First-principles data

Crystal	Space group	Case	Method	Remark	Result
rhombohedral Cr₃InMg₂S₈	R-3m, #166	P atom occupying a S lattice site (next to 3 Cr and 1 Mg), 1 of 16 replaced	r²SCAN	not the ground state	a-axis length 7.240 Å; lattice parameter c 18.28 Å; average distance from the dopant site to its 4 nearest neighbors 2.479 Å; relative change in mean atomic volume 0.100 %
orthorhombic Sn₄CaSe₅	Immm, #71	-	optB86b-vdW	doubtful: the k-points may have missed a band edge, or a crossing of bands	computed largest spacing between adjacent energy levels near the Fermi level 0.277 eV; computed E_LUMO − E_HOMO 0.277 eV
trigonal SnHfTe₄	P3m1, #156	Bi atom occupying a Te lattice site (site 3 of 4), 1 of 16 replaced	HSE12s	-	electronic DOS in a window of about ±0.4 eV centered on the Fermi energy 0.297 states/eV per atom
hexagonal Ga₃ZnY₃Ge₂	P-62m, #189	(10-10) facet, 12.2 Å thick layer	HISS	doubtful: it includes the strain energy of another functional's geometry	surface formation energy 1.02 J/m^2
tetragonal AuLa₂Ge	P4/mmm, #123	(110) facet, 7.7 Å thick layer	MACE-MPA-0 (machine-learned potential)	-	surface formation energy 0.65 J/m^2
V₂CuF₁₂	-	O atom occupying a F lattice site (site 6 of 6) in a sheet, 2.08% O substitution	r²SCAN	doubtful	EA 7.97 eV
tetragonal AlMo₁₄W	P4/mmm, #123	-	r2SCAN+SOC	-	electronic DOS in a window of about ±0.4 eV centered on the Fermi energy 0.542 states/eV per atom
rhombohedral PbAt₂	R-3m, #166	free-standing 2D crystal, 3 layers thick	HLE17	-	ionization potential (IP) 7.13 eV